Compound	Space group	Theory	Density ρ [g/cc]	Formation energy with respect to competing phases [meV/atom]	Cohesive energy E_c [eV per atom]	N(E_F) [per eV per atom]
CuOSc	R3	r2SCAN	5.24	112	5.72	0.28
CSb7	C2/m	r2SCAN+rVV10	6.39	124	3.29	0.08